* Mo(NH)F2*-to-Mo(HF)NF* conversion on Mo/N-terminated beta-Mo2N(001): r2SCAN+rVV10//rev-vdW-DF2 (remark: the same calculation in rev-vdW-DF2 missed its lab check; no saddle, and the path may rise further; the top lies below the separated reactants or products) forward barrier on the proposed reaction coordinate, measured from the adsorbed reactant 1.67 eV
* Ir(C2H4)(acac)* → Ir(C2H4)* + acac* on Ir(111), acac: acetylacetonate: r2SCAN+rVV10//rev-vdW-DF2 (remark: the same calculation in rev-vdW-DF2 missed its lab check; no saddle, and the path may rise further) forward barrier on the proposed reaction coordinate, measured from the adsorbed reactant 0.62 eV
* the reaction Mo(cyclo[C(CHCH3)CHCHCHCHCH])* → Mo* + cyclo[C(CHCH3)CHCHCHCHCH]* on Mo(321): optB88-vdW//rev-vdW-DF2 (remark: the same calculation in rev-vdW-DF2 missed its lab check; no saddle, as the path falls straight to the products) forward barrier on the proposed reaction coordinate, measured from the adsorbed reactant 0.29 eV
* reaction Al(iPr-amd)(CH3)* → Al(iPr-amd)* + CH3* on Al/Co-terminated CoAl(110), iPr-amd: N,N'-diisopropylacetamidinate: optB88-vdW//rev-vdW-DF2 (remark: the same calculation in rev-vdW-DF2 missed its lab check; no saddle, as the path falls straight to the products) forward barrier on the proposed reaction coordinate, measured from the adsorbed reactant 0.19 eV
* surface reaction NiI2* → NiI* + I* on the Ni-terminated δ-Ni2Si(100) surface (axes b < a < c): RPBE//rev-vdW-DF2 (remark: no saddle, as the path falls straight to the products; the top lies below the separated reactants or products) forward barrier on the proposed reaction coordinate, measured from the adsorbed reactant -0.05 eV
* the reaction CuCl* → Cu* + Cl* on Al-terminated θ-CuAl2(001) precovered with 3.4 CH3CH(CH2)CH3 per nm², 1.46 nm² cell: optB88-vdW//rev-vdW-DF2 (remark: the same calculation in rev-vdW-DF2 missed its lab check on clean surfaces' barriers; the surface itself rearranges; the layer rearranges into a higher form than its reference, and a lower one may exist; no saddle, as the path falls straight to the products) forward barrier on the proposed reaction coordinate, measured from the adsorbed reactant 0.18 eV, highest energy on the proposed pathway, referenced to products adsorbed on separate slabs 0.85 eV, maximum energy along the proposed reaction path, relative to the gas-phase reactant -3.12 eV
* the reaction SiH3SiHSiH3* → SiH3SiH* + SiH3* on Co/Si-terminated CoSi2(110): rev-vdW-DF2 (remark: this method missed its lab check; an adsorbate has partly split; the barrier may be far too high, as the path may not begin at the reactant's lowest pose; no saddle, as the path falls straight to the products) forward barrier on the proposed reaction coordinate, measured from the adsorbed reactant 0.67 eV
* the reaction Al(C2H5)2* → Al(C2H5)* + C2H5* on Al-terminated Al3Ti(110): optB88-vdW//rev-vdW-DF2 (remark: the same calculation in rev-vdW-DF2 missed its lab check; no saddle, as the path falls straight to the products; the top lies below the separated reactants or products) forward barrier on the proposed reaction coordinate, measured from the adsorbed reactant 0.03 eV
* splitting of chemisorbed SiHCl2 into adsorbed SiHCl and a chlorine adatom on Si-terminated MoSi2(112) with the tetragonal structure: optB88-vdW//rev-vdW-DF2 (remark: the same calculation in rev-vdW-DF2 missed its lab check; no saddle, as the path falls straight to the products) forward barrier on the proposed reaction coordinate, measured from the adsorbed reactant 0.26 eV
* RhCl(CO)2* → Rh(CO)2* + Cl* on Al/Rh-terminated RhAl(110): RPBE//rev-vdW-DF2 (remark: it probably has a faster way to split; no saddle was found on the path) forward barrier on the proposed reaction coordinate, measured from the adsorbed reactant 0.09 eV, maximum energy along the proposed reaction path, relative to the gas-phase reactant -1.77 eV
* the reaction CoH(PF3)4* → Co(PF3)4* + H* on Co/Si-terminated CoSi(100): RPBE//rev-vdW-DF2 (remark: no saddle was found on the path; the reactant is unbound in this method, so this means little) forward barrier on the proposed reaction coordinate, measured from the adsorbed reactant 0.27 eV
* Al(CH3)Cl2* dissociation into AlCl2* and CH3* on Ni(111): optB88-vdW//rev-vdW-DF2 (remark: the same calculation in rev-vdW-DF2 missed its lab check; a bond is so stretched that an adsorbate may be little more than its pieces; no saddle, as the path falls straight to the products) forward barrier on the proposed reaction coordinate, measured from the adsorbed reactant 0.27 eV
* reaction Rh(CH3NC(CH2)NCH3)* → Rh* + CH3NC(CH2)NCH3* on Si-terminated MnP-type RhSi(011) (axes b < a < c): r2SCAN+rVV10//rev-vdW-DF2 (remark: the same calculation in rev-vdW-DF2 missed its lab check; no saddle was found on the path) forward barrier on the proposed reaction coordinate, measured from the adsorbed reactant 1.25 eV
* dissociation of adsorbed I2 into 2 I adatoms on the Si-terminated NiSi2(111) surface: RPBE//rev-vdW-DF2 (remark: no saddle was found on the path; the top lies below the separated reactants or products) forward barrier on the proposed reaction coordinate, measured from the adsorbed reactant -0.11 eV, maximum energy along the proposed reaction path, relative to the gas-phase reactant -0.55 eV
* loss of one F atom from adsorbed CF2 to the W(110) surface, leaving CF* and F*: r2SCAN+rVV10//rev-vdW-DF2 (remark: the same calculation in rev-vdW-DF2 missed its lab check; no saddle, as the path falls straight to the products) forward barrier on the proposed reaction coordinate, measured from the adsorbed reactant 0.11 eV
* F–P bond scission of PF* to F* + P* over the Al termination of RuAl(100): RPBE//rev-vdW-DF2 (remark: no saddle, as the path falls straight to the products) forward barrier on the proposed reaction coordinate, measured from the adsorbed reactant 0.42 eV
* splitting of chemisorbed WOI2 into adsorbed WOI and an iodine adatom on Si-terminated WSi2(112) with the tetragonal structure: optB88-vdW//rev-vdW-DF2 (remark: the same calculation in rev-vdW-DF2 missed its lab check; the surface itself rearranges; no saddle, as the path falls straight to the products; the top lies below the separated reactants or products) forward barrier on the proposed reaction coordinate, measured from the adsorbed reactant -0.05 eV
* the reaction Ru(CH3NC(CH2)NCH3)(Me-amd)* → Ru(Me-amd)* + CH3NC(CH2)NCH3* on Ru(10-11), Me-amd: N,N'-dimethylacetamidinate: RPBE//rev-vdW-DF2 (remark: no saddle was found on the path) forward barrier on the proposed reaction coordinate, measured from the adsorbed reactant 1.90 eV
* the reaction NbH3* → NbH2* + H* on Si-terminated NbSi2(10-12): r2SCAN+rVV10//rev-vdW-DF2 (remark: the same calculation in rev-vdW-DF2 missed its lab check; the surface itself rearranges; no saddle, and the path may rise further) forward barrier on the proposed reaction coordinate, measured from the adsorbed reactant 0.10 eV
* reaction Ti(cyclo[CCHCHCHCH])(N(CH3)2)3* → Ti(N(CH3)2)3* + cyclo[CCHCHCHCH]* on N/Ti-terminated TiN(100): rev-vdW-DF2 (remark: this method missed its lab check; no saddle, and the path may rise further; the top lies below the separated reactants or products) forward barrier on the proposed reaction coordinate, measured from the adsorbed reactant 0.83 eV
* *Ni(CO)4 → *Ni(CO)3 + *CO on NiSi(111) (Ni/Si-terminated, Si precoverage 5.2 nm⁻²), supercell area of 1.16 nm²: RPBE//rev-vdW-DF2 (remark: the surface itself rearranges; an adsorbed state may be short-lived; the barrier may be far too high, as the top wasn't joined to the reactant; no saddle, as the path falls straight to the products; the reactant is unbound in this method, so this means little; the top lies below the separated reactants or products) forward barrier on the proposed reaction coordinate, measured from the adsorbed reactant -0.79 eV
* I atom transfer from adsorbed SiI2 to the Si-terminated Mo3Si(110) surface, leaving SiI*: rev-vdW-DF2 (remark: this method missed its lab check; no saddle, and the path may rise further) forward barrier on the proposed reaction coordinate, measured from the adsorbed reactant 0.02 eV, maximum energy along the proposed reaction path, relative to the gas-phase reactant -2.95 eV
* the reaction SiHCl* → SiH* + Cl* on Si-terminated C54-TiSi2(111): rev-vdW-DF2 (remark: this method missed its lab check; no saddle, as the path falls straight to the products) forward barrier on the proposed reaction coordinate, measured from the adsorbed reactant 0.51 eV
* Al(CH3CH(CH2)CH3)2(Cp)* → Al(CH3CH(CH2)CH3)2* + (Cp)* on the Al/Ni-terminated NiAl(110) surface: RPBE//rev-vdW-DF2 (remark: no saddle, as the path falls straight to the products; the reactant is unbound in this method, so this means little; the top lies below the separated reactants or products) forward barrier on the proposed reaction coordinate, measured from the adsorbed reactant -0.11 eV
* SiH4* → SiH3* + H* on Rh(111) already carrying 4.0 × 10¹⁴ Cl adatoms/cm², supercell area of 1.01 nm²: rev-vdW-DF2 (remark: this method missed its lab check on clean surfaces' barriers; an adsorbed state may be short-lived; it may split as it lands; no saddle was found on the path; further bonds break past the saddle) forward barrier on the proposed reaction coordinate, measured from the adsorbed reactant 0.07 eV
* reaction SiHCl(a) → SiH(a) + Cl(a) on IrSi(011), Si termination, b < a < c axis convention: optB88-vdW//rev-vdW-DF2 (remark: the same calculation in rev-vdW-DF2 missed its lab check; no saddle, as the path falls straight to the products) forward barrier on the proposed reaction coordinate, measured from the adsorbed reactant 0.36 eV
* the reaction Ti(CH3)Cl2* → Ti(CH3)Cl* + Cl* on Al-terminated γ-TiAl(110): rev-vdW-DF2 (remark: this method missed its lab check; no saddle was found on the path) forward barrier on the proposed reaction coordinate, measured from the adsorbed reactant 0.39 eV
* formation of ScCl* and Cl* from adsorbed ScCl2 on (010)-oriented ScSi with Sc/Si surface termination (Miller indices for c < a < b): optB88-vdW//rev-vdW-DF2 (remark: the same calculation in rev-vdW-DF2 missed its lab check; the program warned about an electronic state; no saddle was found on the path) forward barrier on the proposed reaction coordinate, measured from the adsorbed reactant 0.93 eV
* Al(C2H5)2Cl* → Al(C2H5)2* + Cl* on Al/Sc-terminated Al3Sc(111): r2SCAN+rVV10//rev-vdW-DF2 (remark: the same calculation in rev-vdW-DF2 missed its lab check; no saddle was found on the path) forward barrier on the proposed reaction coordinate, measured from the adsorbed reactant 0.09 eV, maximum energy along the proposed reaction path, relative to the gas-phase reactant -1.66 eV
* loss of one I atom from adsorbed SiI2 to the Cu(111) surface, leaving SiI* and I*: RPBE//rev-vdW-DF2 (remark: no saddle was found on the path) forward barrier on the proposed reaction coordinate, measured from the adsorbed reactant 0.00 eV, maximum energy along the proposed reaction path, relative to the gas-phase reactant -1.32 eV
* Cl atom transfer from adsorbed MoOCl to the Si-terminated Mo5Si3(110) surface, leaving MoO*: r2SCAN+rVV10//rev-vdW-DF2 (remark: the same calculation in rev-vdW-DF2 missed its lab check; no saddle, and the path may rise further) forward barrier on the proposed reaction coordinate, measured from the adsorbed reactant 0.21 eV